Q: What does r²SCAN give for CrPd4PtP [P4/mmm]?
A: The number of 3d electrons per chromium atom in filled states is 4.8, the band center ε_3d − EF of occupied Cr states is -1.56 eV, the number of 4d electrons per palladium atom in filled states is 9.2, the band center ε_4d − EF of occupied Pd states is -3.32 eV, the number of 5d electrons per platinum atom in filled states is 9.1 and the band center ε_5d − EF of occupied Pt states is -3.02 eV.

Task: estimate the r²SCAN result for La2NiCuZn4 [Amm2].
Answer: number of 3d electrons per copper atom in filled states 9.7, band center ε_3d − EF of occupied Cu states -3.57 eV, number of 3d electrons per zinc atom in filled states 9.9 and band center ε_3d − EF of occupied Zn states -7.36 eV